According to r2SCAN meta-GGA, Ga3PtY3 in C2/m has a density of states at the Fermi energy of 0.47 per eV per atom.
At the r2SCAN meta-GGA level, Ga3RhSc4 in Pmm2 shows an energy width ΔE of the hyperbolic window of 0.00 eV and a mean imaginary part of the interband dielectric function from 800 to 2500 nm of 39.
At the r²SCAN+U level, TlAgPuBr5 in C2/c shows a number of electrons in occupied 5f states per Pu atom of 5.3, a mean energy of the filled plutonium 5f states measured from the valence band edge of -0.65 eV, a number of electrons in occupied 4p states per Br atom of 5.4 and a mean energy of the filled bromine 4p states measured from the valence band edge of -2.12 eV.
According to r2SCAN meta-GGA, BiEu3O7 in P-1 has a Bader volume averaged over Eu sites of 15.3 Å^3, a Bader volume averaged over Bi sites of 13.0 Å^3 and a Bader volume averaged over O sites of 14.4 Å^3.
At the r2SCAN meta-GGA level, Pu3ScNa4S8 in R-3m shows a Bader volume averaged over Na sites of 9.4 Å^3, a Bader volume averaged over Sc sites of 10.6 Å^3, a Bader volume averaged over Pu sites of 20.2 Å^3 and a Bader volume averaged over S sites of 32.2 Å^3.
At the r²SCAN+rVV10 level, Rb3MgBr5 in I4/mcm shows an energy spacing of the two uppermost valence bands of 0.02 eV.
At the r2SCAN meta-GGA level, FePd6Pt3 in P21/m shows a μ_Fe of 3.54 μ_B.
According to r2SCAN meta-GGA, V2TaSi6 in C222 has a shear modulus G of 156 GPa, an elastic modulus of 368 GPa, a Poisson ratio of 0.18, a density of 6.31 g/cm³, a K of 188 GPa and an A^U of 0.05.
According to r2SCAN meta-GGA, ZnPtBa6 in P-31c has an abs(CQ) for Zn of 1.81 MHz and a maximum zinc nuclear quadrupole resonance (NQR) frequency of 0.542 MHz.
According to r2SCAN meta-GGA, Au3Ga in Cmcm has an average QTAIM charge of Au of -0.25 e and an average QTAIM charge of Ga of 0.76 e.
According to r²SCAN+rVV10, IrNb2Te6 in C2/m has a small-sphere absorption in water over the 400–700 nm range of 12 μm²/μm³ and a small-sphere absorption in water over the 700–1350 nm range of 8.6 μm²/μm³.
At the r²SCAN+U level, Zn3CuRb4F12 in I4/mmm shows a Vzz(Rb) of 0.49 ×10²¹ V/m², an EFG asymmetry (Rb) of 0.59, an abs(CQ) for Rb of 1.58 MHz, a maximum rubidium nuclear quadrupole resonance (NQR) frequency of 0.835 MHz, a Vzz(Cu) of 29.0 ×10²¹ V/m² and an EFG asymmetry (Cu) of 0.00.
According to r²SCAN+rVV10, Li3PaTi2Te6 in C2/m has a formation enthalpy of -1.01 eV per atom.
According to r²SCAN+rVV10, SnCuSbSe3 in P21/m has a volume of 24.5 A^3/atom.
According to r²SCAN+rVV10 shifted to the HSE06 gap, Li3SO4H in P21/m has a zero-frequency electronic refractive index of 1.60, a high-frequency relative permittivity of 2.57, an index of refraction at 589 nm of 1.62, a birefringence Δn at long wavelengths of 0.073, a birefringence (λ = 589 nm) of 0.078 and an Abbe number Vd of 57.
According to r2SCAN meta-GGA, Pt3Nb in Pmmn has an imaginary dielectric function ε2 (interband only) at 0.5 eV of 37, an imaginary dielectric function ε2 (interband only) at 0.75 eV of 31, an imaginary dielectric function ε2 (interband only) at 1 eV of 31, an imaginary dielectric function ε2 (interband only) at 1.25 eV of 30, an imaginary dielectric function ε2 (interband only) at 1.5 eV of 31 and an imaginary dielectric function ε2 (interband only) at 2 eV of 29.